Simulation summary

solid C15H39N4SbSi3 (SMILES C[Si](C)(C)[N]1CCN2CC[N]([Si](C)(C)C)[Sb]1[N]([Si](C)(C)C)CC2), molecular crystal, space group R-3, 2 formula units per primitive cell by r2SCAN+rVV10//rev-vdW-DF2 (remark: the same calculation in rev-vdW-DF2 missed its lab check on differences between like compounds) -> ΔE$_{sub}$ (static, no vibrations) 138.1 kJ mol⁻¹, enthalpy of sublimation at 298 K 134.3 kJ mol⁻¹